Simulation summary

Crystal & Symmetry & System & Functional & Remark & Result \\
\hline
ordered Mg0.75Hg0.25Se & P-43m, cubic & - & hybrid DFT (HSE06) & - & calculated widest gap near the Fermi level 2.296 eV; calculated gap between filled and empty levels 2.296 eV \\
AgAuIn & I4mm, tetragonal & - & DFT (r2SCAN) & doubtful: it includes the strain energy of another functional's geometry & energy of formation -0.06 eV/atom \\
ordered Sn0.75Ge0.25SSe & - & As on the S site (site 3 of 4) in a sheet, 1 of 12 replaced & DFT-PBEsol & - & work function 5.93 eV \\
CoNiSnZr & F-43m, cubic & (110)-oriented surface, 11.0 Å thin film & DFT (r2SCAN) & - & work function 3.98 eV \\
Br4Cl2IrK2 & C2/m, monoclinic & (001)-oriented surface, 17.5 Å thin film & DFT-PBEsol & - & calculated band gap 0.00 eV \\
In8Sr & I4/mmm, tetragonal & - & PET-OMAD-S (machine-learned potential) & doubtful: it relaxed to a cell whose proportions differ from the given one's by over 8% & elastic constant C11 55.14 GPa; elastic constant C12 22.19 GPa; elastic constant C13 33.57 GPa; elastic constant C33 44.92 GPa; elastic constant C44 15.27 GPa \\
Ti2F3I3 & Amm2 & - & HSE06+D3 & doubtful: it relaxed to a cell whose proportions differ from the given one's by over 8% & volume 29.6 Å³/atom \\
orthorhombic lanthanum titanium trioxide & - & F on the O site (5-fold site), 8.33% F-doped & DFT (r2SCAN) & - & density of states within about 0.4 eV of the Fermi level 0.516 states/eV per atom \\
CuO8P2Sr2 & C2/m, monoclinic & neutral vacant P site, 26-atom supercell, referenced to the pure elements & DFT (r2SCAN) & not the ground state & defect formation energy 12.45 eV \\
σ-nickel pyrophosphate & - & neutral vacant O site (site 1 of 4), supercell of 44 atoms & PBEsol+DMFT & not the ground state & largest lasting moment of a d shell in the paramagnet 1.904 μB; largest instantaneous moment of a d shell 1.930 μB \\
Mn6MoSi3W2 & C2/m, monoclinic & - & HSEsol & - & calculated band gap 0.00 eV \\
ordered Ta1.5Nb0.5CN & P-6m2, hexagonal & (11-20)-oriented surface, 7.4 Å thin film & N12 & doubtful: it includes the strain energy of another functional's geometry & surface energy 2.94 J/m2 \\